Relaxed structures from a DFT study of P on Al's site in GaAlSb2 (P-4m2)

They can include metastable forms and reference structures, such as a clean host or a free molecule. Learned potentials proposed many of the starting structures, and made any amorphous part.

A periodic cell (Al11Ga12PSb24, charge +2), relaxed in r2SCAN+rVV10:
48
Lattice="-4.3383 -8.6766 -6.1288 4.3383 -8.6766 6.1288 -8.6766 4.3383 6.1288" pbc="T T T"
Al -6.512 -6.49 -2.988
Sb -2.179 -4.387 -1.561
Sb -2.156 -13 -1.501
Sb -6.532 -8.693 -1.536
Sb -2.185 -8.633 -1.548
Sb -6.546 -4.301 -1.502
Ga -4.337 -13 -0.006
Ga -4.394 -8.628 -0.001
Ga -12.969 -4.371 -0.004
Ga -8.737 -4.38 0.015
Ga -4.386 -4.385 -0.004
Sb 0.024 -15.174 1.543
Sb -4.303 -10.824 1.487
Sb -0.018 -10.806 1.507
Sb -8.681 -6.53 1.524
Sb -4.35 -6.505 1.546
Sb -8.71 -2.165 1.534
Sb -4.358 -2.188 1.482
Sb -0.052 -2.211 1.482
Sb -0.013 -6.52 1.576
Al -6.488 -10.827 3.027
Al -10.873 -6.52 3.011
Al -2.172 -10.827 3.071
Al -6.524 -6.499 3.073
Al -2.196 -6.519 3.107
Al 2.188 -6.508 3.089
P -10.848 -2.172 3.056
Al -6.506 -2.188 3.101
Al -2.205 -2.188 3.06
Sb -6.501 -12.998 4.564
Sb -6.505 -8.678 4.579
Sb -2.175 -8.694 4.642
Sb 2.177 -8.689 4.632
Sb -6.486 -4.348 4.614
Sb -2.164 -4.338 4.607
Sb -6.482 -0.003 4.589
Ga 0.002 -8.67 6.144
Ga -8.63 -8.628 6.129
Ga -4.382 -8.629 6.136
Ga -8.638 -4.279 6.121
Ga -4.319 -4.327 6.138
Ga -8.634 -0.079 6.119
Ga -4.343 -0.018 6.141
Sb 0.054 -6.491 7.636
Sb -4.295 -6.489 7.654
Sb -4.34 -2.173 7.658
Al -6.488 -6.49 9.138
Al -2.122 -6.509 9.19

A periodic cell (Al11Ga12PSb24), relaxed in r2SCAN+rVV10 with forces of up to 0.14 eV/Å left:
48
Lattice="-4.3383 -8.6766 -6.1288 4.3383 -8.6766 6.1288 -8.6766 4.3383 6.1288" pbc="T T T"
Al -6.474 -6.501 -3.075
P -2.163 -6.501 -3.045
Sb -2.175 -13.03 -1.529
Sb -6.522 -8.666 -1.537
Sb -2.199 -8.736 -1.534
Sb -6.518 -4.331 -1.541
Sb -2.197 -4.257 -1.501
Ga -0.003 -13.016 0.001
Ga -4.362 -8.681 -0.003
Ga -0.026 -8.685 -0.013
Ga -8.695 -4.367 -0.019
Ga -4.367 -4.313 0.001
Ga -0.024 -4.308 0.013
Sb 0.038 -15.202 1.5
Sb -4.356 -10.85 1.515
Sb -0.023 -10.853 1.527
Sb -8.685 -6.521 1.516
Sb -4.345 -6.498 1.499
Sb -0.006 -6.503 1.496
Sb -8.686 -2.184 1.473
Sb -4.379 -2.157 1.536
Sb -0.015 -2.149 1.543
Al -2.172 -6.497 3.043
Al -6.523 -10.847 3.061
Al -2.192 -10.833 3.066
Al 2.15 -10.833 3.053
Al -10.853 -6.524 3.052
Al -6.511 -6.504 3.051
Al 2.161 -6.507 3.058
Al -6.555 -2.16 3.083
Al -2.195 -2.161 3.068
Sb -6.52 -13.029 4.578
Sb -6.525 -8.671 4.586
Sb -2.186 -8.658 4.59
Sb 2.161 -8.669 4.594
Sb -6.526 -4.344 4.597
Sb -2.183 -4.338 4.591
Sb -6.537 0.014 4.609
Ga -4.36 -8.666 6.108
Ga -0.012 -8.682 6.119
Ga -4.351 -4.349 6.121
Ga -0.012 -4.338 6.116
Ga -4.352 -0.006 6.117
Sb -4.349 -6.516 7.645
Sb 0.015 -6.51 7.635
Sb -4.348 -2.176 7.637
Al -2.164 -6.516 9.172
Ga -4.338 -4.357 12.234

A periodic cell (Al11Ga12PSb24, charge -2), relaxed in r2SCAN+rVV10 with forces of up to 0.13 eV/Å left:
48
Lattice="-4.3383 -8.6766 -6.1288 4.3383 -8.6766 6.1288 -8.6766 4.3383 6.1288" pbc="T T T"
Ga -4.399 -8.589 -5.982
Al -6.395 -6.569 -3.116
Al -2.219 -10.76 -2.913
Sb -2.285 -8.417 -1.689
Sb -2.092 -4.33 -1.606
Sb -2.192 -13.026 -1.515
Sb -6.521 -8.699 -1.487
Sb -6.535 -4.415 -1.525
Ga -0.175 -8.675 -0.103
Ga -4.288 -8.915 -0.038
Ga -8.659 -8.596 0.037
Ga -4.328 -4.518 -0.017
Ga -8.775 -4.423 -0.048
Ga -0.057 -13.121 0.098
Sb -8.627 -2.114 1.296
Sb -0.022 -6.486 1.446
Sb -0.045 -10.834 1.484
Sb -4.373 -6.683 1.504
Sb -4.381 -2.297 1.519
Sb -4.397 -10.99 1.601
Sb -8.745 -6.48 1.608
Sb -0.012 -2.131 1.612
Sb 0.285 -15.172 1.727
Al -2.179 -6.511 3.007
Al -6.566 -10.864 3.107
Al -2.181 -10.917 3.075
Al -6.521 -6.468 3.054
Al 2.111 -6.506 3.051
Al -2.222 -2.178 3.085
Al -6.631 -2.09 3.094
P -9.182 -1.791 3.685
Sb -2.157 -8.69 4.54
Sb -6.64 -13.045 4.611
Sb 2.159 -8.681 4.624
Sb -6.594 -8.645 4.585
Sb -2.206 -4.372 4.597
Sb -6.57 -4.306 4.596
Sb -6.46 0.065 4.627
Ga -4.363 -8.571 6.002
Ga -0.028 -8.785 6.14
Ga -0.028 -4.433 6.135
Ga -4.388 -4.3 6.112
Ga -8.654 0.115 6.144
Sb -4.331 -6.48 7.619
Sb -4.369 -2.139 7.649
Sb 0.037 -6.603 7.654
Al -6.522 -6.473 9.136
Al -2.154 -6.499 9.176

A periodic cell (Al11Ga12PSb24, charge -2, atomic moments summing to 0.9 μB), relaxed in r2SCAN+rVV10 with forces of up to 0.16 eV/Å left:
48
Lattice="-4.3383 -8.6766 -6.1288 4.3383 -8.6766 6.1288 -8.6766 4.3383 6.1288" pbc="T T T"
Ga -4.408 -8.594 -6.012
Al -6.386 -6.526 -3.138
Al -2.202 -10.812 -3.019
Sb -2.166 -8.522 -1.668
Sb -2.217 -4.475 -1.62
Sb -2.171 -13.015 -1.512
Sb -6.52 -8.652 -1.509
Sb -6.523 -4.388 -1.542
Ga -8.764 -4.456 -0.133
Ga -4.3 -8.679 -0.037
Ga -0.083 -8.747 -0.032
Ga -8.681 -8.644 0.019
Ga -4.346 -4.279 0.03
Ga -0.091 -4.269 -0.044
Ga -0.052 -13.133 0.126
Sb -8.481 -2.177 1.17
Sb -0.009 -6.505 1.442
Sb -4.363 -10.843 1.534
Sb -4.36 -6.505 1.512
Sb -0.028 -10.877 1.553
Sb -8.718 -6.493 1.551
Sb -4.438 -2.152 1.647
Sb -0.038 -2.161 1.562
Sb 0.296 -15.21 1.723
Al -2.157 -6.485 3.016
Al -6.535 -10.854 3.072
Al -2.199 -10.869 3.091
Al 2.139 -10.885 3.121
Al -6.523 -6.496 3.053
Al 2.116 -6.517 3.062
Al -2.206 -2.15 3.097
Al -6.71 -2.16 3.196
P -9.229 -2.144 3.548
Sb -6.646 -13.046 4.572
Sb -6.622 -8.664 4.578
Sb 2.136 -8.686 4.633
Sb -2.172 -8.647 4.566
Sb -6.512 -4.382 4.646
Sb -2.182 -4.344 4.61
Sb -6.519 0.057 4.644
Ga -4.406 -8.572 6.007
Ga -0.008 -4.336 6.134
Ga -0.04 -8.706 6.176
Ga -4.345 -4.361 6.156
Sb -4.365 -2.168 7.649
Sb -4.368 -6.525 7.678
Sb 0.037 -6.507 7.658
Al -2.161 -6.522 9.172

A periodic cell (Al11Ga12PSb24, charge -4), relaxed in r2SCAN+rVV10 with forces of up to 0.21 eV/Å left:
48
Lattice="-4.3383 -8.6766 -6.1288 4.3383 -8.6766 6.1288 -8.6766 4.3383 6.1288" pbc="T T T"
P -2.318 -8.356 -3.182
Al -6.386 -6.418 -3.144
Sb -2.193 -4.777 -1.87
Sb -2.161 -12.874 -1.689
Sb -6.404 -8.63 -1.618
Sb -6.496 -4.273 -1.531
Sb -2.169 -9.28 -0.879
Ga -4.188 -4.256 -0.151
Ga -4.274 -12.905 -0.054
Ga -8.594 -8.669 -0.113
Ga -0.096 -13.009 0.016
Ga -0.05 -17.213 0.118
Ga -8.648 -4.226 0.07
Ga -4.423 -8.574 0.202
Ga 0.078 -8.557 0.198
Sb -0.13 -2.231 1.339
Sb -8.647 -6.528 1.429
Sb 0.056 -6.303 1.506
Sb -4.374 -2.116 1.459
Sb -4.411 -10.832 1.641
Sb 0.109 -10.815 1.585
Sb -4.389 -6.316 1.577
Sb 0.266 -15.071 1.674
Sb -9.008 -2.173 1.729
Al -10.938 -6.323 2.775
Al -6.628 -2.152 2.927
Al -2.119 -10.79 3.044
Al -2.137 -6.409 3.012
Al -2.183 -2.147 3.004
Al -6.566 -6.489 3.108
Al 2.23 -11.012 3.182
Al -6.566 -10.853 3.178
Sb -2.14 -8.582 4.527
Sb -6.476 0.001 4.503
Sb 2.22 -8.682 4.55
Sb -6.571 -4.269 4.595
Sb -2.183 -4.279 4.611
Sb -6.531 -13.036 4.675
Sb -6.494 -8.641 4.658
Ga -8.807 0.017 5.86
Ga 0.036 -8.602 6.067
Ga -4.386 -4.335 6.13
Ga -4.233 -8.791 6.202
Sb -4.333 -6.515 7.637
Sb 0.069 -6.423 7.603
Sb -4.319 -2.142 7.622
Al -2.132 -6.452 9.15
Al -6.483 -2.128 9.201

A periodic cell (Al11Ga12PSb24, charge -3, atomic moments summing to 0.5 μB), relaxed in r2SCAN+rVV10 with forces of up to 0.15 eV/Å left:
48
Lattice="-4.3383 -8.6766 -6.1288 4.3383 -8.6766 6.1288 -8.6766 4.3383 6.1288" pbc="T T T"
Ga -4.379 -8.61 -6.024
Al -6.425 -6.447 -3.084
Sb -2.222 -4.745 -1.875
Sb -2.115 -12.934 -1.612
Sb -6.48 -8.656 -1.579
Sb -6.5 -4.28 -1.514
Sb -2.194 -9.065 -1.056
Ga -4.198 -4.259 -0.138
Ga 0.022 -13.013 0.036
Ga -4.274 -12.938 -0.047
Ga -8.655 -8.636 -0.049
Ga 0.085 -8.569 0.132
Ga -8.649 -4.185 0.09
Ga -4.467 -8.619 0.169
Sb -0.126 -2.276 1.372
Sb 0.082 -10.811 1.549
Sb -8.671 -6.477 1.483
Sb -4.38 -6.362 1.542
Sb 0.045 -6.343 1.501
Sb -4.375 -2.126 1.471
Sb -4.386 -10.845 1.615
Sb 0.222 -15.173 1.705
Sb -8.958 -2.083 1.697
P -11 -3.979 2.73
Al -10.966 -6.378 2.869
Al -6.61 -2.123 2.941
Al -2.144 -6.428 3.008
Al -2.196 -2.162 3.015
Al -2.119 -10.806 3.05
Al -6.55 -6.482 3.102
Al 2.179 -6.487 3.087
Al 2.217 -10.993 3.152
Al -6.545 -10.843 3.165
Sb -2.11 -8.592 4.523
Sb -6.502 0.017 4.53
Sb 2.214 -8.705 4.564
Sb -6.533 -4.26 4.578
Sb -2.174 -4.296 4.61
Sb -6.514 -13.015 4.682
Sb -6.44 -8.636 4.651
Ga -8.832 -0.01 5.868
Ga 0.043 -8.618 6.086
Ga -4.367 -4.302 6.139
Ga -4.191 -8.721 6.184
Sb -4.323 -6.478 7.641
Sb 0.063 -6.44 7.621
Sb -4.326 -2.122 7.652
Al -2.134 -6.444 9.173

A periodic cell (Al11Ga12PSb24, charge -1, atomic moments summing to 0.4 μB), relaxed in r2SCAN+rVV10 with forces of up to 0.12 eV/Å left:
48
Lattice="-4.3383 -8.6766 -6.1288 4.3383 -8.6766 6.1288 -8.6766 4.3383 6.1288" pbc="T T T"
Ga -4.391 -8.581 -6.019
Al -6.415 -6.536 -3.139
Al -2.191 -10.806 -3.002
Sb -2.219 -8.521 -1.638
Sb -2.103 -4.357 -1.569
Sb -2.173 -13.024 -1.516
Sb -6.536 -8.677 -1.532
Sb -6.55 -4.391 -1.534
Ga -4.344 -8.755 -0.032
Ga -0.114 -8.728 -0.033
Ga -8.678 -8.644 0.002
Ga -4.357 -4.452 -0.019
Ga -8.769 -4.412 -0.047
Ga 0.015 -4.251 0.031
Ga -0.048 -13.139 0.104
Sb -8.653 -2.118 1.348
Sb -4.36 -10.903 1.533
Sb -0.026 -10.879 1.52
Sb -4.368 -6.595 1.526
Sb -0.015 -6.51 1.465
Sb -4.374 -2.249 1.519
Sb -8.72 -6.504 1.553
Sb -0.014 -2.126 1.58
Sb 0.269 -15.194 1.725
Al -2.17 -6.512 3.033
Al -2.186 -10.89 3.073
Al -6.529 -10.841 3.068
Al -6.535 -6.486 3.063
Al 2.127 -6.517 3.056
Al -2.208 -2.176 3.073
Al -6.625 -2.134 3.093
P -9.333 -1.989 3.762
Sb -6.614 -13.017 4.592
Sb -6.594 -8.657 4.592
Sb -2.176 -8.692 4.568
Sb 2.152 -8.694 4.623
Sb -2.191 -4.355 4.592
Sb -6.564 -4.332 4.609
Sb -6.5 0.051 4.605
Ga -4.385 -8.565 6.033
Ga -0.031 -8.743 6.14
Ga -0.015 -4.383 6.119
Ga -4.369 -4.302 6.105
Sb 0.027 -6.553 7.64
Sb -4.329 -6.469 7.628
Sb -4.362 -2.15 7.644
Al -6.507 -6.5 9.151
Al -2.151 -6.49 9.175

A periodic cell (Al11Ga12PSb24, charge +1, atomic moments summing to 0.5 μB), relaxed in r2SCAN+rVV10:
48
Lattice="-4.3383 -8.6766 -6.1288 4.3383 -8.6766 6.1288 -8.6766 4.3383 6.1288" pbc="T T T"
P -2.165 -6.507 -3.052
Al -6.494 -6.498 -3.023
Sb -2.156 -13.013 -1.507
Sb -6.521 -8.683 -1.53
Sb -2.183 -8.692 -1.533
Sb -6.53 -4.316 -1.517
Sb -2.18 -4.32 -1.528
Ga -4.337 -13.007 -0.004
Ga -4.37 -8.656 0.002
Ga -8.712 -4.369 0.005
Ga -4.37 -4.355 0
Sb 0.022 -15.186 1.523
Sb -4.324 -10.838 1.506
Sb -0.012 -10.829 1.523
Sb -8.68 -6.523 1.525
Sb -4.343 -6.504 1.528
Sb -0.002 -6.512 1.54
Sb -8.691 -2.171 1.509
Sb -4.361 -2.176 1.508
Sb -0.029 -2.183 1.513
Al -6.501 -10.836 3.048
Al -10.86 -6.522 3.036
Al -2.176 -10.83 3.072
Al -6.515 -6.499 3.066
Al -2.178 -6.508 3.078
Al 2.181 -6.506 3.081
Al -6.521 -2.175 3.093
Al -2.195 -2.176 3.066
Sb -6.503 -13.011 4.577
Sb -6.506 -8.674 4.585
Sb -2.174 -8.676 4.619
Sb 2.177 -8.679 4.62
Sb -6.497 -4.344 4.609
Sb -2.167 -4.338 4.603
Sb -6.501 0.005 4.599
Ga 0.001 -8.676 6.135
Ga -8.644 -8.65 6.134
Ga -4.364 -8.646 6.125
Ga -8.66 -4.314 6.124
Ga -4.327 -4.335 6.134
Ga -8.658 -0.028 6.129
Ga -4.342 -0.01 6.134
Ga -8.645 4.312 6.121
Sb 0.038 -6.5 7.64
Sb -4.317 -6.501 7.653
Sb -4.34 -2.172 7.652
Al -6.499 -6.492 9.167
Al -2.139 -6.511 9.184

A periodic cell (Al11Ga12PSb24, charge -2), relaxed in r2SCAN+rVV10 with forces of up to 0.13 eV/Å left:
48
Lattice="-4.3383 -8.6766 -6.1288 4.3383 -8.6766 6.1288 -8.6766 4.3383 6.1288" pbc="T T T"
Al -6.289 -6.646 -2.968
P -3.837 -6.793 -2.485
Sb -2.065 -4.504 -1.766
Sb -2.303 -8.621 -1.574
Sb -2.119 -12.952 -1.525
Sb -6.424 -4.382 -1.55
Sb -6.603 -8.774 -1.435
Ga -4.156 -4.312 -0.136
Ga -0.076 -4.099 -0.088
Ga -4.282 -13.067 0.046
Ga -8.572 -4.251 0.042
Ga -4.4 -8.766 0.06
Sb -0.04 -15.102 1.256
Sb 0.023 -10.69 1.455
Sb -8.67 -6.514 1.485
Sb -4.304 -6.488 1.454
Sb -0.009 -6.314 1.496
Sb -4.367 -2.21 1.513
Sb -4.327 -10.91 1.584
Sb -0.036 -2.053 1.582
Sb -8.96 -2.221 1.691
Al -10.841 -6.458 3.026
Al -6.47 -6.476 2.996
Al -6.619 -2.159 2.976
Al -6.517 -10.889 3.093
Al -2.11 -10.883 3.066
Al -2.171 -6.543 3.061
Al 2.133 -6.477 3.084
Al -2.224 -2.193 3.1
Sb -6.369 -8.646 4.518
Sb -6.431 -13.063 4.602
Sb -2.147 -8.717 4.624
Sb 2.145 -8.67 4.584
Sb -2.127 -4.375 4.618
Sb -6.511 -4.311 4.561
Sb -6.529 -0.019 4.601
Ga -8.521 -8.479 6.027
Ga -4.335 -4.367 6.118
Ga -8.71 -4.121 6.068
Ga -4.297 -8.802 6.221
Ga 0.022 -8.688 6.177
Ga -4.425 -0.068 6.177
Sb -4.31 -6.535 7.638
Sb 0.12 -6.548 7.725
Sb -4.367 -2.227 7.7
Al -6.485 -6.526 9.213
Al -2.119 -6.536 9.171
Ga -4.31 -4.345 12.169

A periodic cell (Al11Ga12PSb24), relaxed in r2SCAN+rVV10:
48
Lattice="-4.3383 -8.6766 -6.1288 4.3383 -8.6766 6.1288 -8.6766 4.3383 6.1288" pbc="T T T"
Al -6.436 -6.502 -3.169
Sb -6.539 -8.655 -1.585
Sb -6.576 -4.363 -1.551
Sb -2.18 -12.996 -1.537
Sb -2.139 -8.66 -1.523
Sb -2.147 -4.381 -1.521
Ga -4.389 -8.618 -0.035
Ga -8.762 -4.39 -0.026
Ga -4.408 -4.391 -0.022
Ga 0.008 -4.291 0.038
Ga -0.053 -17.224 0.058
Ga -0.065 -13.132 0.08
Ga -0.001 -8.753 0.056
Sb -4.326 -10.829 1.458
Sb -8.682 -6.53 1.502
Sb -4.366 -6.512 1.546
Sb -0.017 -6.525 1.504
Sb -8.694 -2.159 1.482
Sb -4.328 -2.19 1.483
Sb -0.006 -2.108 1.513
Sb -0.01 -10.916 1.552
Sb 0.235 -15.181 1.693
Al -6.494 -10.819 3.03
Al -10.849 -6.496 3.016
Al -2.172 -2.173 3.048
Al -2.192 -10.855 3.067
Al -6.541 -6.503 3.079
Al -2.177 -6.528 3.071
Al 2.148 -6.512 3.052
Al -6.527 -2.172 3.051
P -9.558 -2.18 3.904
Sb -6.579 -12.988 4.579
Sb -6.597 -8.672 4.6
Sb -2.215 -8.702 4.619
Sb 2.15 -8.7 4.597
Sb -6.535 -4.339 4.606
Sb -2.186 -4.341 4.578
Sb -6.519 0.017 4.585
Ga -0.023 -8.678 6.118
Ga -4.43 -8.613 6.103
Ga -4.349 -4.319 6.106
Ga -0.019 -4.346 6.096
Ga -4.346 -0.012 6.098
Sb -4.325 -6.479 7.638
Sb 0.008 -6.505 7.63
Sb -4.347 -2.164 7.638
Al -6.495 -6.534 9.159
Al -2.153 -6.489 9.187

A periodic cell (Al11Ga12PSb24, charge -1, atomic moments summing to 0.4 μB), relaxed in r2SCAN+rVV10 with forces of up to 0.13 eV/Å left:
48
Lattice="-4.3383 -8.6766 -6.1288 4.3383 -8.6766 6.1288 -8.6766 4.3383 6.1288" pbc="T T T"
Al -2.211 -10.871 -3.087
Al -6.491 -6.487 -2.982
Sb -2.196 -4.627 -1.751
Sb -2.105 -13.071 -1.513
Sb -6.549 -8.682 -1.503
Sb -6.47 -4.294 -1.496
Sb -2.227 -8.782 -1.425
Ga -4.207 -4.267 -0.079
Ga -0.139 -4.313 -0.116
Ga -4.293 -12.991 -0.006
Ga -8.716 -8.62 0.03
Ga -4.428 -8.622 0.074
Ga -8.629 -4.185 0.058
Sb -4.32 -10.831 1.538
Sb 0.038 -10.807 1.5
Sb -8.683 -6.431 1.524
Sb -4.34 -6.419 1.521
Sb 0 -6.434 1.502
Sb -0.05 -2.207 1.494
Sb -4.371 -2.145 1.521
Sb 0.034 -15.217 1.587
Sb -8.859 -2.077 1.662
P -11.025 -3.679 2.309
Al -6.564 -2.119 3.047
Al 2.187 -10.967 3.121
Al -6.497 -10.83 3.088
Al -2.127 -10.832 3.06
Al 2.159 -6.555 3.072
Al -6.512 -6.462 3.065
Al -2.159 -6.498 3.057
Al -2.195 -2.165 3.06
Sb -6.48 -12.976 4.647
Sb -2.129 -8.659 4.598
Sb 2.153 -8.742 4.573
Sb -6.422 -8.635 4.592
Sb -6.477 -4.288 4.592
Sb -2.145 -4.329 4.609
Sb -6.537 0.033 4.612
Ga 4.297 -8.677 6.13
Ga -8.567 -8.648 6.135
Ga 0.028 -8.648 6.149
Ga -8.629 -4.266 6.135
Ga -4.315 -4.292 6.15
Ga -4.272 -8.639 6.177
Sb -4.318 -6.451 7.675
Sb 0.049 -6.47 7.667
Sb -4.332 -2.125 7.673
Al -2.139 -6.461 9.217

A periodic cell (Al23Ga24PSb48, charge -1, atomic moments summing to 0.5 μB), relaxed in r2SCAN+rVV10 with forces of up to 0.18 eV/Å left:
96
Lattice="8.6766 0 -12.2576 4.3383 13.0149 -6.1288 8.6766 4.3383 12.2576" pbc="T T T"
Al 10.849 10.845 -15.319
Sb 10.835 8.675 -13.781
Sb 10.829 13.037 -13.807
Sb 15.182 13.154 -13.839
Ga 13.021 8.685 -12.278
Ga 8.689 13.01 -12.266
Ga 13.007 13.005 -12.297
Ga 8.629 0.124 -12.168
Ga 8.639 4.218 -12.168
Ga 8.669 8.668 -12.247
Sb 8.67 6.487 -10.747
Sb 13.047 6.53 -10.74
Sb 8.675 10.849 -10.722
Sb 13.017 10.85 -10.732
Sb 17.359 15.199 -10.749
Sb 8.959 2.177 -10.534
Al 6.614 2.149 -9.299
Al 6.512 6.496 -9.19
Al 10.858 6.486 -9.247
Al 10.849 10.826 -9.181
Al 15.166 10.841 -9.169
Sb 6.49 4.298 -7.696
Sb 10.919 4.294 -7.697
Sb 6.484 8.669 -7.651
Sb 6.415 12.996 -7.662
Sb 10.844 8.636 -7.65
Sb 15.171 8.676 -7.63
Sb 10.816 13.017 -7.622
Sb 15.156 13.033 -7.65
Ga 8.665 4.228 -6.192
Ga 8.579 12.925 -6.159
Ga 4.351 4.334 -6.136
Ga 13.029 4.412 -6.081
Ga 8.662 8.639 -6.142
Ga 13.005 8.673 -6.106
Ga 17.332 13.023 -6.133
Ga 12.998 13.052 -6.102
Sb 8.703 6.446 -4.66
Sb 8.666 2.132 -4.588
Sb 4.337 2.168 -4.607
Sb 4.346 6.509 -4.601
Sb 8.668 10.802 -4.592
Sb 4.333 10.88 -4.613
Sb 13.016 10.862 -4.605
Sb 17.346 10.862 -4.606
Sb 17.349 15.189 -4.598
Sb 13.022 6.551 -4.534
Sb 12.976 15.196 -4.541
Al 6.495 2.156 -3.061
Al 10.855 2.174 -3.078
Al 6.54 6.513 -3.088
Al 10.846 10.848 -3.065
Al 15.184 10.838 -3.052
Al 19.513 10.844 -3.072
Al 6.499 10.907 -3.066
Al 15.181 15.187 -3.062
Al 2.185 2.166 -3.046
Al 10.824 6.507 -3.048
Al 15.196 6.519 -3.025
Sb 6.509 4.342 -1.528
Sb 10.827 4.333 -1.517
Sb 15.18 4.348 -1.501
Sb 2.096 4.352 -1.526
Sb 6.524 8.712 -1.542
Sb 10.829 8.686 -1.515
Sb 15.19 8.684 -1.494
Sb 10.809 13.003 -1.513
Sb 15.179 13.019 -1.52
Ga 4.293 4.428 -0.078
Ga 8.67 4.313 0.022
Ga 13.001 4.34 -0.002
Ga 8.67 8.689 0.015
Ga 13.007 8.666 0.002
Ga 8.623 12.981 0.005
Ga 12.991 13.002 -0.017
Sb 4.366 2.196 1.373
Sb 8.693 6.511 1.52
Sb 13.04 6.507 1.529
Sb 13.009 10.849 1.532
Sb 12.998 15.177 1.513
Sb 8.664 10.841 1.565
Al 6.399 2.198 3.123
Al 6.533 6.513 3.074
Al 10.871 6.504 3.063
Al 10.846 10.84 3.079
Al 10.838 15.197 3.071
Al 15.158 15.17 3.053
P 3.648 2.292 3.758
Sb 10.855 4.343 4.616
Sb 6.519 4.376 4.644
Sb 10.842 8.671 4.62
Sb 10.833 13.02 4.609
Ga 8.693 4.357 6.144
Ga 8.673 8.67 6.147
Ga 12.998 13.029 6.145
Sb 8.687 6.518 7.688

A periodic cell (Al23Ga24PSb48, charge +2), relaxed in r2SCAN+rVV10:
96
Lattice="8.6766 0 -12.2576 4.3383 13.0149 -6.1288 8.6766 4.3383 12.2576" pbc="T T T"
Sb 10.843 8.678 -13.789
Sb 10.817 13.003 -13.781
Sb 15.18 13.057 -13.788
Ga 8.711 4.386 -12.266
Ga 13.013 8.698 -12.281
Ga 12.956 13.058 -12.25
Sb 13.03 10.862 -10.75
Sb 8.713 2.169 -10.726
Sb 8.659 6.532 -10.743
Sb 13.041 6.537 -10.739
Sb 8.677 10.845 -10.735
Sb 17.364 15.192 -10.694
Al 10.848 6.505 -9.256
P 10.841 2.171 -9.195
Al 10.842 10.841 -9.198
Al 15.185 10.859 -9.195
Al 15.183 15.186 -9.168
Al 6.517 2.172 -9.138
Sb 10.846 4.304 -7.664
Sb 6.48 4.356 -7.654
Sb 10.851 8.644 -7.655
Sb 6.496 8.678 -7.657
Sb 15.189 8.686 -7.662
Sb 6.506 13.012 -7.683
Sb 10.832 13.015 -7.628
Sb 15.178 13.014 -7.643
Ga 8.622 4.298 -6.128
Ga 13.067 4.294 -6.129
Ga 8.666 8.655 -6.149
Ga 13.027 8.671 -6.139
Ga 4.379 12.965 -6.132
Ga 8.631 12.96 -6.132
Ga 13.013 12.999 -6.119
Ga 17.348 13.012 -6.124
Sb 4.327 2.174 -4.615
Sb 8.667 2.172 -4.571
Sb 4.339 6.509 -4.605
Sb 8.692 6.488 -4.621
Sb 12.997 6.491 -4.634
Sb 4.312 10.822 -4.606
Sb 8.692 10.814 -4.606
Sb 13.028 10.826 -4.601
Sb 17.348 10.843 -4.612
Sb 12.971 15.178 -4.616
Sb 17.32 15.177 -4.604
Al 6.503 6.508 -3.067
Al 10.85 6.494 -3.065
Al 15.18 6.491 -3.084
Al 10.862 10.829 -3.064
Al 15.2 10.829 -3.05
Al 6.502 10.852 -3.121
Al 19.517 10.861 -3.082
Al 15.148 15.183 -3.062
Al 19.492 15.179 -3.07
Al 6.475 2.17 -3.05
Al 10.839 15.181 -3.012
Sb 2.168 4.344 -1.551
Sb 6.496 4.334 -1.495
Sb 10.846 4.34 -1.51
Sb 15.192 4.362 -1.492
Sb 15.192 8.643 -1.512
Sb 6.519 8.706 -1.53
Sb 10.859 8.665 -1.528
Sb 10.864 12.998 -1.524
Sb 15.179 13.011 -1.531
Ga 8.676 4.343 0.012
Ga 13.014 4.331 0.015
Ga 4.293 4.387 0
Ga 8.691 8.677 -0.013
Ga 13.023 8.676 0.002
Ga 13.029 13.012 0.008
Ga 17.35 13.035 -0.02
Ga 8.724 13.064 0.008
Sb 4.3 2.166 1.536
Sb 8.705 6.516 1.52
Sb 13.059 6.507 1.518
Sb 13.005 10.844 1.518
Sb 8.652 10.858 1.489
Sb 13.011 15.183 1.517
Al 10.829 10.864 3.042
Al 15.181 15.171 3.049
Al 6.536 6.524 3.058
Al 10.878 6.514 3.064
Al 15.169 10.855 3.057
Al 10.875 15.196 3.095
Sb 10.841 4.342 4.596
Sb 6.53 4.355 4.597
Sb 10.835 8.691 4.584
Sb 10.834 13.014 4.604
Ga 8.691 4.338 6.133
Ga 12.99 4.337 6.137
Ga 8.68 8.681 6.118
Ga 12.984 8.687 6.129
Ga 13.003 12.998 6.115
Sb 8.669 6.511 7.637
Al 10.835 6.511 9.173
